Crystal & Space group & Theory & Result \\
\hline
Ni4GeB & C2/c & r2SCAN & interband ε_2 at 3 eV 9.9; interband ε_2 at 5 eV 8.4 \\
monoclinic La4As2PTe & P2/m & r²SCAN+rVV10 & interband ε_2 at 3 eV 7.6; interband ε_2 at 5 eV 7.7 \\
Mn2WAl & Fm-3m & r2SCAN & interband ε_2 at 3 eV 21; interband ε_2 at 5 eV 11 \\
monoclinic Hf2SbSe6 & C2/m & r²SCAN+rVV10 & interband ε_2 at 3 eV 8.5; interband ε_2 at 5 eV 8.7 \\
tetragonal intermetallic PdAgAuAl & P4mm & r2SCAN & interband ε_2 at 0.5 eV 79; interband ε_2 at 0.75 eV 37; interband ε_2 at 1 eV 30; interband ε_2 at 1.25 eV 30; interband ε_2 at 1.5 eV 20; interband ε_2 at 2 eV 6.8 \\
tetragonal LiSr2Pt4Ge3 (lithium strontium platinum germanide) & P-4m2 & r2SCAN & interband ε_2 at 3 eV 9.4; interband ε_2 at 5 eV 5.3 \\
orthorhombic intermetallic SrCa4Ir & Immm & r2SCAN & interband ε_2 at 0.5 eV 73; interband ε_2 at 0.75 eV 33; interband ε_2 at 1 eV 18; interband ε_2 at 1.25 eV 11; interband ε_2 at 1.5 eV 9.0; interband ε_2 at 2 eV 5.8 \\
Ru2ZnSi & Cmcm & r2SCAN & interband ε_2 at 3 eV 12; interband ε_2 at 5 eV 8.3 \\
rhombohedral intermetallic CaNiCu2 & R-3m & r2SCAN & interband ε_2 at 3 eV 9.0; interband ε_2 at 5 eV 4.7 \\
monoclinic Y3RuGe3 (yttrium ruthenium germanide) & C2/m & r2SCAN & interband ε_2 at 0.5 eV 45; interband ε_2 at 0.75 eV 31; interband ε_2 at 1 eV 29; interband ε_2 at 1.25 eV 19; interband ε_2 at 1.5 eV 15; interband ε_2 at 2 eV 13 \\
monoclinic Sc5HfN5 (scandium hafnium nitride) & C2/m & r2SCAN & interband ε_2 at 0.5 eV 21; interband ε_2 at 0.75 eV 18; interband ε_2 at 1 eV 16; interband ε_2 at 1.25 eV 12; interband ε_2 at 1.5 eV 8.5; interband ε_2 at 2 eV 7.4 \\
hexagonal SrNiAs (strontium nickel arsenide) & P-6m2 & r2SCAN & interband ε_2 at 3 eV 4.4; interband ε_2 at 5 eV 4.6 \\
tetragonal intermetallic IrAl5 & I4/mcm & r2SCAN & interband ε_2 at 3 eV 21; interband ε_2 at 5 eV 11 \\
orthorhombic intermetallic Pd7Cu2Ag3 & Fmmm & r2SCAN & interband ε_2 at 0.5 eV 74; interband ε_2 at 0.75 eV 36; interband ε_2 at 1 eV 30; interband ε_2 at 1.25 eV 26; interband ε_2 at 1.5 eV 22; interband ε_2 at 2 eV 16 \\
La8P3NSe4 & R-3m & r²SCAN+rVV10 & interband ε_2 at 3 eV 4.7; interband ε_2 at 5 eV 7.2 \\
CaZrSb2 & R-3m & r²SCAN+rVV10 & interband ε_2 at 3 eV 11; interband ε_2 at 5 eV 7.9 \\
orthorhombic intermetallic Mg6Pt2Au & Immm & r2SCAN & interband ε_2 at 3 eV 4.3; interband ε_2 at 5 eV 2.6 \\
orthorhombic intermetallic Zr3Ir2Cu & Cmmm & r2SCAN & interband ε_2 at 0.5 eV 73; interband ε_2 at 0.75 eV 45; interband ε_2 at 1 eV 39; interband ε_2 at 1.25 eV 33; interband ε_2 at 1.5 eV 23; interband ε_2 at 2 eV 12 \\
Mg2PtGe & P21/m & r2SCAN & interband ε_2 at 0.5 eV 59; interband ε_2 at 0.75 eV 35; interband ε_2 at 1 eV 23; interband ε_2 at 1.25 eV 17; interband ε_2 at 1.5 eV 13; interband ε_2 at 2 eV 11 \\
rhombohedral intermetallic Ba2Cu3 & R-3m & r2SCAN & interband ε_2 at 3 eV 9.4; interband ε_2 at 5 eV 3.0 \\
cubic PdAsTe & P213 & r2SCAN & interband ε_2 at 0.5 eV 73; interband ε_2 at 0.75 eV 21; interband ε_2 at 1 eV 19; interband ε_2 at 1.25 eV 26; interband ε_2 at 1.5 eV 22; interband ε_2 at 2 eV 21 \\
monoclinic Ni2TeSe & Cm & r2SCAN & interband ε_2 at 0.5 eV 71; interband ε_2 at 0.75 eV 53; interband ε_2 at 1 eV 43; interband ε_2 at 1.25 eV 32; interband ε_2 at 1.5 eV 20; interband ε_2 at 2 eV 10 \\
tetragonal intermetallic La3Ag & P4/mmm & r2SCAN & interband ε_2 at 3 eV 8.4; interband ε_2 at 5 eV 3.9 \\
orthorhombic HfNbP (hafnium niobium phosphide) & Pnma & r2SCAN & interband ε_2 at 3 eV 15; interband ε_2 at 5 eV 12 \\
tetragonal intermetallic YSc4Ga5 & P4/mmm & r2SCAN & interband ε_2 at 3 eV 15; interband ε_2 at 5 eV 7.7 \\
rhombohedral Cu4Sn2S5 (copper tin sulfide) & R-3m & r2SCAN & interband ε_2 at 0.5 eV 32; interband ε_2 at 0.75 eV 18; interband ε_2 at 1 eV 7.9; interband ε_2 at 1.25 eV 9.5; interband ε_2 at 1.5 eV 5.4; interband ε_2 at 2 eV 6.6 \\
V2Co3Ga2 & R-3m & r2SCAN & interband ε_2 at 3 eV 28; interband ε_2 at 5 eV 11 \\
monoclinic MgSc2Ta3N6 (magnesium scandium tantalum nitride) & C2/m & r2SCAN & interband ε_2 at 0.5 eV 12; interband ε_2 at 0.75 eV 43; interband ε_2 at 1 eV 31; interband ε_2 at 1.25 eV 25; interband ε_2 at 1.5 eV 28; interband ε_2 at 2 eV 13 \\
Sc3HgO & Pm-3m & r2SCAN & interband ε_2 at 0.5 eV 0.82; interband ε_2 at 0.75 eV 3.8; interband ε_2 at 1 eV 15; interband ε_2 at 1.25 eV 17; interband ε_2 at 1.5 eV 19; interband ε_2 at 2 eV 32 \\
CaLa6Se8 & Fm-3m & r²SCAN+rVV10 & interband ε_2 at 3 eV 0.89; interband ε_2 at 5 eV 7.3 \\
Y3Mg3RhPd2 & P-62m & r2SCAN & interband ε_2 at 3 eV 11; interband ε_2 at 5 eV 4.1 \\
Au4Ga3Sn & Pmm2 & r2SCAN & interband ε_2 at 0.5 eV 120; interband ε_2 at 0.75 eV 83; interband ε_2 at 1 eV 63; interband ε_2 at 1.25 eV 54; interband ε_2 at 1.5 eV 38; interband ε_2 at 2 eV 24 \\